Simulation summary

| crystal | symmetry | system | theory | remark | E_vac − E_CBM [eV] | measured |
|---|---|---|---|---|---|---|
| ferroelectric LiTaO3(11-20) slab | R3c, #161 | 10.4 Å thin film | DFT (PBE) | - | 3.12 | - |
| t-Te(0001) slab | - | 17.9 Å thin film | PBE+D3(BJ) | doubtful | 5.13 | Te (P3121): electron affinity 4.6 eV |
| S2 Sb2 Sn1 Te2 | R3m, #160 | sheet, 2 ML | rev-vdW-DF2 | doubtful | 5.12 | - |
| Ruddlesden-Popper Ba2PbO4 | I4/mmm | (001) surface, 19.9 Å film | DFT-LDA | - | 2.48 | - |
| As2 Na2 Pd1(100) slab | Cmcm, #63 | 12.0 Å thin film | HSE06@PBE | - | 2.85 | - |
| Br1 Cr1 S1 | Pmmn, #59 | sheet, 2 ML | rev-vdW-DF2 | - | 5.54 | - |
| SrCaF4 | P4/mmm | (101) surface, 9.7 Å film | DFT (PBEsol) | - | 1.33 | - |
| zinc-blende Si0.5Ge0.5(110) slab | - | H-passivated thin film, t = 7.8 Å | DFT-LDA | - | 3.55 | - |